r²SCAN run on Rh-Pt compound Rh7Pt2 (P-31m), (2-1-12)-oriented surface finished: surface energy = 2.4 J/m²
r2SCAN+rVV10 run on InAlTe3 (Cm) finished: energy of formation = -0.5 eV per atom
r2SCAN+rVV10 run on Ba3P14 (barium phosphide) (P21/c) finished: bulk modulus = 26 GPa
r²SCAN run on Rh2InSi (rhodium indium silicide) (Pmmn), (0 0 1)-oriented surface finished: work function = 3.8 eV
r²SCAN run on ScGaO3 (scandium gallium oxide) (P63/mmc) finished: shear modulus = 93 GPa, Young's modulus = 242 GPa
r²SCAN run on Ca1 O6 Te1 Ti1 (P312) finished: volume = 13 Å³ per atom
HSE06 run on LiAl5S8 (lithium aluminum sulfide) (F-43m) finished: theoretical band gap = 3.1 eV
HSE06 run on CuScSe2 (copper scandium selenide) (Pnma) finished: theoretical band gap = 1.7 eV
r2SCAN+rVV10 run on Sb16Te3 (R-3m), (0001) surface finished: surface energy = 0.2 J/m²
r²SCAN run on As1 Hg1 P1 (I212121), (1 2 1)-oriented surface finished: surface energy = 0.4 J/m²
spin-polarised G0W0@r2SCAN run on calcite-type iron borate, start: r²SCAN finished: margin from the conduction edge up to the lowest empty d level by G0W0 from r2SCAN = 0.00 eV
diffusion Monte Carlo on cohesion (with LDA's fixed nodes) run on B2 S4 Sr1 (P21/c) finished: cohesive energy by diffusion Monte Carlo = 4.75 eV per atom
the RPA on the spins' coupling (on r2SCAN+U's orbitals) run on Al2VS4 (aluminum vanadium sulfide) (P-3m1) finished: lead of parallel spins by the RPA = -74 meV per magnetic atom
HSE06 run on Na2H(BH4) (Cm) finished: theoretical band gap = 5.7 eV
r2SCAN+U+rVV10 run on Cd2MnI6 (cadmium manganese iodide) (P-31m) finished: net moment = 0.0 μB per atom
HSE06+D3 run on Ca1 Cl2 Co4 O12 Te4 (C2/c) finished: energy of formation = -1.4 eV per atom